First-principles data

We ran HSE06 on a substitutional Cl impurity at the S site (next to 2 Ac, 1 La and 3 Rb) in Rb<sub>2</sub>AcLaS<sub>4</sub> in P2/m (1 out of 16) (remark: doubtful: it includes the strain energy of another functional's geometry) and found that its substitutional energy is 0.75 eV.
We ran PET-MAD-S 1.6 (machine-learned potential) on K<sub>3</sub>Na<sub>3</sub>As<sub>2</sub>PH<sub>3</sub> in R3 and found that its transverse acoustic velocity v<sub>T</sub> in polycrystalline form is 2.009 km s⁻¹ and its Debye temperature derived from elastic moduli is 232.7 K.
We ran HSE06 on a substitutional Ti impurity at the Ba site in Ruddlesden-Popper Ba<sub>2</sub>ZrO<sub>4</sub> in I4/mmm (1 out of 10) (remark: doubtful: the moment doesn't fit the electron count, so bands are partly filled on this k-mesh) and found that its theoretical largest eigenvalue gap in the neighborhood of the Fermi level is 3.130 eV, its theoretical energy gap between occupied and unoccupied states is 0.000 eV, its net spin magnetic moment per cell is 1.502 μB and its largest local spin magnetic moment μ<sub>spin</sub> is 0.996 μB.
When a neutral Ni vacancy defect in KNa<sub>2</sub>NiO<sub>2</sub> in I4/mmm (30-atom simulation cell) is calculated with LDA, the electronic density of states near the Fermi level (within about 0.4 eV) is 0.377 states/eV per atom, the spin polarisation near the Fermi level is -94.70 %, the net spin magnetic moment per cell is 5.001 μB and the largest local spin magnetic moment μ<sub>spin</sub> is 0.844 μB.
When a neutral Cr-on-Pt antisite (next to 4 Cr and 8 Pt) in CrPt6In in P4/mmm (32-atom cell) is calculated with GGA-PBEsol (remark: doubtful), the electronic density of states near the Fermi level (within about 0.4 eV) is 0.856 states/eV per atom, the spin polarisation near the Fermi level is 37.12 %, the net spin magnetic moment per cell is 6.966 μB and the largest local spin magnetic moment μ<sub>spin</sub> is 2.384 μB.
When FeCoPt(100) surface in I4mm (d<sub>slab</sub> = 5.3 Å) is calculated with r²SCAN, the magnetization M is 1.83 μB per atom.
When MgZr<sub>3</sub>Pt<sub>2</sub>PdAl<sub>2</sub>(110) surface in Amm2 (d<sub>slab</sub> = 5.2 Å) is calculated with optPBE-vdW, the vacuum work function is 3.89 eV.
When a sheet of Sb6S4Te5 in Cm (2 layers) is calculated with rVV10, the directional harmonic mean hole mass ⟨1/m<sub>h</sub>*⟩⁻¹ is 0.603 mₑ.
When Bi<sub>6</sub>Se<sub>4</sub>S<sub>2</sub>Te<sub>3</sub> in P-1 is calculated with r2SCAN+D3(BJ), the theoretical energy band gap is 1.16 eV.
When a neutral Al vacancy defect (site 1 of 2) in TaAl<sub>2</sub> in Pnma (24-atom simulation cell) is calculated with GGA-PBEsol, the electronic density of states near the Fermi level (within about 0.4 eV) is 0.380 states/eV per atom.
We ran PET-OMat-S (machine-learned potential) on Li2Hf3ZrN6 in Cm and found that its K<sub>0</sub> is 130 GPa.
When Nb<sub>2</sub>CoSi<sub>2</sub> in C2/m is calculated with GGA-PBEsol, the K<sub>0</sub> is 219 GPa.